Calculated properties

Calculations on the homogeneous gas reaction SiH2I2 + SiHCl → SiH2ClSiHI2 (bond insertion) with ωB97M-V//ωB97X-D3(BJ) (remark: this method missed its lab check on activation energies) yield a H(TS) − H(separated reactants) at 298 K on the singlet (S = 0) surface of 0.8 kJ/mol.
With CCSD(T)//ωB97X-D3(BJ), we obtain for the gas-phase formation of InH2(CH3) and CH4 from InH(CH3)2 and H2 by protonolysis (remark: the same calculation in ωB97M-V missed its lab check on activation energies; its basis overbinds saddles with such heavy atoms, so the barrier is probably too low) a H(TS) − H(separated reactants) at 298 K on the singlet (S = 0) surface of 143.8 kJ/mol.
Calculations on the vapor-phase conversion of Zn(C2H5)2 to Zn((CH3)3CNH)(C2H5) by protonolysis with (CH3)3CNH2 (byproduct C2H6) with PBE0-D3(BJ)//ωB97X-D3(BJ) (remark: the same calculation in ωB97M-V missed its lab check on activation energies) yield a H(TS) − H(separated reactants) at 298 K on the singlet (S = 0) surface of 79.1 kJ/mol.
With ωB97M-V//ωB97X-D3(BJ), we obtain for the homogeneous gas reaction in which MoO2Cl2 and SiF4 swap ligands to yield MoO2ClF and SiClF3 (remark: not checked against measurements) a H(TS) − H(separated reactants) at 298 K on the singlet (S = 0) surface of 97.4 kJ/mol.
With PBE0-D3(BJ)//ωB97X-D3(BJ), we obtain for the gas-phase conversion of VCl4 to V(SiH3)Cl3 via silylation by SiH4 with release of HCl (remark: not checked against measurements) an activation enthalpy ΔH‡ at 298 K for the doublet pathway from isolated reactants of 137.3 kJ/mol.
With PBE0-D3(BJ)//ωB97X-D3(BJ), we obtain for the gas-phase protolysis SiHI(CH3)2 + HI → SiHI2CH3 + CH4 (remark: the same calculation in ωB97M-V missed its lab check on activation energies) a H(TS) − H(separated reactants) at 298 K on the singlet (S = 0) surface of 134.0 kJ/mol.
Calculations on the gas-phase formation of Mo(PH2)Cl4 and HCl from MoCl5 and PH3 by protonolysis with PW6B95-D3(BJ)//ωB97X-D3(BJ) (remark: the same calculation in ωB97M-V missed its lab check on activation energies) yield an activation enthalpy ΔH‡ at 298 K for the doublet pathway from isolated reactants of 51.2 kJ/mol.
Calculations on the gas-phase protolysis MgCp2 + HCOOH → Mg(HCOO)Cp + CpH with PBE0-D3(BJ)//ωB97X-D3(BJ) (remark: the same calculation in ωB97M-V missed its lab check on activation energies) yield a H(TS) − H(separated reactants) at 298 K on the singlet (S = 0) surface of -31.1 kJ/mol.
Calculations on the gas-phase reaction Hf(CH3O)(MeCp)2(CH3) + cyclo[OSiH2OSiH2] → Hf(OSiH2OSiH2(cyclo[C(CH3)CHCHCHCH]))(CH3O)(MeCp)(CH3) (second reactant: a molecular model of a siloxane ring of two Si; surface modeled: silica) with r2SCAN-D4//ωB97X-D3(BJ) (remark: not checked against measurements) yield a H(TS) − H(separated reactants) at 298 K on the singlet (S = 0) surface of 56.0 kJ/mol.
With PW6B95-D3(BJ)//ωB97X-D3(BJ), we obtain for the homogeneous gas reaction in which RuCl4 and SiH2I2 swap ligands to yield RuCl3I and SiH2ClI (remark: not checked against measurements; a ground state's spin is unsure; part of the path wasn't followed, so the barrier may be higher) a H(TS) − H(separated reactants) at 298 K on the singlet (S = 0) surface of 52.3 kJ/mol.
With PW6B95-D3(BJ)//ωB97X-D3(BJ), we obtain for the gas-phase ligand exchange Ga(CH3)3 + Si(CH3)3(N(CH3)2) → Ga(N(CH3)2)(CH3)2 + Si(CH3)4 (remark: not checked against measurements) a H(TS) − H(separated reactants) at 298 K on the singlet (S = 0) surface of 101.5 kJ/mol.
With ωB97M-V//ωB97X-D3(BJ), we obtain for the gas-phase protolysis NbH3Cp2 + CH3OH → NbH3(CH3O)Cp + CpH (remark: this method missed its lab check on activation energies) a H(TS) − H(separated reactants) at 298 K on the singlet (S = 0) surface of 150.3 kJ/mol.
Calculations on the homogeneous gas reaction in which SiHBr3 and AlH3 swap ligands to yield SiH2Br2 and AlH2Br with PW6B95-D3(BJ)//ωB97X-D3(BJ) (remark: not checked against measurements) yield a H(TS) − H(separated reactants) at 298 K on the singlet (S = 0) surface of -6.1 kJ/mol.
With ωB97M-V//ωB97X-D3(BJ), we obtain for the homogeneous gas reaction in which TiHF3 and SiH4 swap ligands to yield TiH2F2 and SiH3F (remark: not checked against measurements; the saddle lies below the separated products) a H(TS) − H(separated reactants) at 298 K on the singlet (S = 0) surface of 86.6 kJ/mol.
Calculations on the gas-phase protonolysis MoO2Br2 + CH3C(O)OH → MoO2(CH3C(O)O)Br + HBr with r2SCAN-D4//ωB97X-D3(BJ) (remark: the same calculation in ωB97M-V missed its lab check on activation energies) yield a H(TS) − H(separated reactants) at 298 K on the singlet (S = 0) surface of 22.8 kJ/mol.
With PBE0-D3(BJ)//ωB97X-D3(BJ), we obtain for the gas-phase oxidative addition Cu(hfac) + SiH2Cl2 → Cu(SiH2Cl)(hfac)Cl (hfac: hexafluoroacetylacetonate) (remark: the same calculation in ωB97M-V missed its lab check on activation energies) an enthalpy barrier at 298 K with respect to the free reactants on the triplet potential energy surface of 157.6 kJ/mol.
Calculations on the gas-phase formation of SiCl(OCH3)3 and CH4 from SiCl(CH3)(OCH3)2 and CH3OH by protonolysis with r2SCAN-D4//ωB97X-D3(BJ) (remark: the same calculation in ωB97M-V missed its lab check on activation energies) yield a H(TS) − H(separated reactants) at 298 K on the singlet (S = 0) surface of 140.6 kJ/mol.
With ωB97M-V//ωB97X-D3(BJ), we obtain for the oxidative addition reaction CoH(PF3)3 + SiH2Cl2 → CoH(SiH2Cl)Cl(PF3)3 in the gas phase (remark: this method missed its lab check on activation energies) a H(TS) − H(separated reactants) at 298 K on the singlet (S = 0) surface of -10.8 kJ/mol.
Calculations on the gas-phase protolysis Pt(CH3O)(CH3)2Cp + CH3OH → Pt(CH3O)2(CH3)Cp + CH4 with ωB97M-V//ωB97X-D3(BJ) (remark: this method missed its lab check on activation energies; part of the path wasn't followed, so the barrier may be higher) yield a H(TS) − H(separated reactants) at 298 K on the singlet (S = 0) surface of 161.3 kJ/mol.
With ωB97M-V//ωB97X-D3(BJ) (ωB97X-V for some structures), we obtain for the gas-phase conversion of MoBr4 to Mo(SiHCl2)Br3 via silylation by SiH2Cl2 with release of HBr (remark: not checked against measurements) an enthalpy barrier at 298 K with respect to the free reactants on the triplet potential energy surface of 136.4 kJ/mol.
Calculations on the gas-phase ligand exchange Sn(N(CH3)2)4 + SiH2Cl2 → Sn(N(CH3)2)3Cl + SiH2ClN(CH3)2 with PW6B95-D3(BJ)//ωB97X-D3(BJ) (remark: not checked against measurements; part of the path wasn't followed, so the barrier may be higher; a lower saddle may exist) yield a H(TS) − H(separated reactants) at 298 K on the singlet (S = 0) surface of -12.3 kJ/mol.
Calculations on the gas-phase protonolysis MoO2I2 + HN(CH3)2 → MoO2(N(CH3)2)I + HI with CCSD(T)//ωB97X-D3(BJ) (remark: the same calculation in ωB97M-V missed its lab check on activation energies; its basis overbinds saddles with such heavy atoms, so the barrier is probably too low) yield a H(TS) − H(separated reactants) at 298 K on the singlet (S = 0) surface of 29.3 kJ/mol.
With PBE0-D3(BJ)//ωB97X-D3(BJ) (ωB97X-V for some structures), we obtain for the gas-phase protolysis WH(O)Cl3 + H2 → WH2(O)Cl2 + HCl (remark: the same calculation in ωB97M-V missed its lab check on activation energies) a H(TS) − H(separated reactants) at 298 K on the singlet (S = 0) surface of 103.2 kJ/mol.
With ωB97M-V//ωB97X-D3(BJ), we obtain for the gas-phase formation of SiH2ISCH3 and HI from SiH2I2 and CH3SH by protonolysis (remark: this method missed its lab check on activation energies; part of the path wasn't followed, so the barrier may be higher) a H(TS) − H(separated reactants) at 298 K on the singlet (S = 0) surface of 68.8 kJ/mol.
Calculations on the gas-phase formation of Hf(CH3O)3(PH2) and CH3OH from Hf(CH3O)4 and PH3 by protonolysis with PBE0-D3(BJ)//ωB97X-D3(BJ) (remark: the same calculation in ωB97M-V missed its lab check on activation energies; the saddle lies below the separated products) yield a H(TS) − H(separated reactants) at 298 K on the singlet (S = 0) surface of 87.4 kJ/mol.
Calculations on the gas-phase insertion WH2Cp2 + SiHCl → WH(SiH2Cl)Cp2 with ωB97M-V//ωB97X-D3(BJ) (remark: this method missed its lab check on activation energies) yield a H(TS) − H(separated reactants) at 298 K on the singlet (S = 0) surface of -19.7 kJ/mol.
Calculations on the gas-phase protonolysis MoO2F2 + (CH3)2NNH2 → MoO2(CH3N(CH3)NH)F + HF with ωB97M-V//ωB97X-D3(BJ) (remark: this method missed its lab check on activation energies; the saddle lies below the separated products) yield a H(TS) − H(separated reactants) at 298 K on the singlet (S = 0) surface of -1.4 kJ/mol.
Calculations on the gas-phase reaction Mo(MeCp)(CO)(NO) + C6H5OH → MoH(OC6H5)(MeCp)(CO)(NO) (second reactant: a molecular model of a phenolic hydroxyl; surface modeled: an oxidised carbon mask, or a resist) with PW6B95-D3(BJ)//ωB97X-D3(BJ) (remark: not checked against measurements) yield a H(TS) − H(separated reactants) at 298 K on the singlet (S = 0) surface of -14.6 kJ/mol.
Calculations on the gas-phase formation of WCl3F3 and HF from WCl2F4 and HCl by protonolysis with PBE0-D3(BJ)//ωB97X-D3(BJ) (remark: the same calculation in ωB97M-V missed its lab check on activation energies) yield a H(TS) − H(separated reactants) at 298 K on the singlet (S = 0) surface of 93.7 kJ/mol.
Calculations on the gas-phase metathesis (C5H5)Ru(CO)₂(C₂H₅) + GeH4 → (C5H5)Ru(CO)₂H + GeH3CH2CH3 with PBE0-D3(BJ)//ωB97X-D3(BJ) (remark: not checked against measurements; part of the path wasn't followed, so the barrier may be higher) yield a H(TS) − H(separated reactants) at 298 K on the singlet (S = 0) surface of 179.0 kJ/mol.
Calculations on the gas-phase reaction Hf(CH3O)(MeCp)2(CH3) + B(OH)(OSiH3)2 → Hf(OB(OSiH3)2)(CH3O)(MeCp)2 + CH4 (second reactant: a molecular model of boron's hydroxyl; surface modeled: silica) with PBE0-D3(BJ)//ωB97X-D3(BJ) (remark: not checked against measurements; another of the model's groups binds in the highest saddle, which may lie too low) yield a H(TS) − H(separated reactants) at 298 K on the singlet (S = 0) surface of 9.5 kJ/mol.
Calculations on the gas-phase reaction Ir(Me-amd)(CO)2 + CH3CH2I → Ir(Me-amd)(C2H5)I(CO)2 (Me-amd: N,N'-dimethylacetamidinate) with PW6B95-D3(BJ)//ωB97X-D3(BJ) (remark: the same calculation in ωB97M-V missed its lab check on activation energies; backside and radical paths weren't searched) yield a H(TS) − H(separated reactants) at 298 K on the singlet (S = 0) surface of 152.4 kJ/mol.